Computed values

[LDA] 1T-MnSe2 (space group P-3m1), +2.25% biaxial strain in the (0001) plane, other dimensions held: DOS within ~0.2 eV of E_F = 0.665 states/eV per atom, average band velocity magnitude at E_F = 2.242 10⁵ m/s, spin polarization near E_F = -44.84 %, highest spin magnetic moment among all atomic sites = 2.907 μB; vs measured: unstrained MnSe2 (pyrite, Pa-3): ordered moment 5 μB (for Mn)
[LDA] GaSb3STe5 (space group R3m), at 1 GPa: DOS within ~0.2 eV of E_F = 0.157 states/eV per atom
[SCAN] LiNbOsGe (space group F-43m): electron effective mass = 0.33 m_0
[HSE06] Mg3ZnSTe3 (space group R3m): volume per atom = 29.6 A^3/atom
[LDA] ZrCo2As2 (space group I4/mmm), in the ZrCo2P2 lattice: DOS within ~0.2 eV of E_F = 0.501 states/eV per atom, spin polarization near E_F = -17.14 %, highest spin magnetic moment among all atomic sites = 0.494 μB
[r2SCAN] Pt2AsTe (space group P-6m2): DOS within ~0.2 eV of E_F = 0.617 states/eV per atom, average band velocity magnitude at E_F = 5.556 10⁵ m/s, direction-averaged ω_p = 6.366 eV, intraband plasma energy for polarisation parallel to the basal plane = 5.994 eV, c-axis Drude plasma frequency = 7.051 eV, mean ρ_0 × λ over crystal directions = 9.202 10⁻¹⁶ Ω m²
[MACE-MPA-0+D3(BJ) (machine-learned potential)] Ca6Se3S2 (space group C2/m): heat of formation = -1.93 eV/atom
[PBEsol] TaAlRu4 (space group F-43m): volume per atom = 14.9 A^3/atom
[rMS-RPBEl] PbTe2 (space group I4/mcm): DOS within ~0.4 eV of E_F = 0.177 states/eV per atom
[EAM (force field)] Ta2AlW6Ti3 (space group Imm2): volume per atom = 16.8 A^3/atom
[LDA] RbHS (rubidium bisulfide) (space group Cmcm), -1% biaxial strain parallel to (001): calculated direct band gap = 2.873 eV
[PBEsol] MgZnS2 (space group P3m1), [1-100] axis strained uniaxially by +1%: strain energy = 0.441 meV atom⁻¹, uniaxial stress (tension positive) = 0.682 GPa
[r2SCAN] HfSiC2 (space group P3m1), -1% uniaxial strain along [0001]: average strain perpendicular to the loading direction = 0.329 %
[r2SCAN] Rh6ZnAgGa4 (space group I4/mmm): theoretical density = 10.69 g cm⁻³, mean nearest-neighbor separation = 2.575 Å, unit-cell parameter a = 4.239 Å, cell parameter along the c axis = 18.49 Å, Zn–neighbour distance averaged over the 8 closest atoms = 2.717 Å, Ag–neighbour distance averaged over the 8 closest atoms = 2.717 Å
[PBEsol] NaTaN2 (space group R-3m), at 7.5 GPa (remark: without LO-TO splitting): highest phonon wavenumber at q = 0 (without LO–TO splitting) = 689 cm-1
[PBEsol] NaBeN (space group P63/mmc): volume per atom = 10.0 A^3/atom
[PBEsol] Al5P2As3 (space group I-4m2), -2% biaxial strain parallel to (110): volume per atom = 21.4 A^3/atom
[PBEsol] brownmillerite Sr2In2O5 (space group Ima2), [100] axis strained uniaxially by +1.6%: strain energy = 1.243 meV atom⁻¹, uniaxial stress (tension positive) = 1.622 GPa
[SCAN+rVV10] VSiW (space group I4mm): volume per atom = 13.6 A^3/atom
[r2SCAN] YSc4InN6 (space group P-3m1): bulk modulus B_0 = 199 GPa
[HSE06] Tl2Au2Se3S (space group Amm2), [010] axis strained uniaxially by -1.2%: volume per atom = 27.6 A^3/atom
[HSE06] NiAs-type SnCu: DOS within ~0.2 eV of E_F = 0.265 states/eV per atom, average band velocity magnitude at E_F = 13.38 10⁵ m/s
[r2SCAN+D4] Ba4TeSe3 (space group R-3m): heat of formation = -2.31 eV/atom
[HSE06] InGaPSb (space group Pmm2), [100] axis strained uniaxially by +3%: calculated direct band gap = 0.627 eV, strain energy = 6.284 meV atom⁻¹, uniaxial stress (tension positive) = 2.442 GPa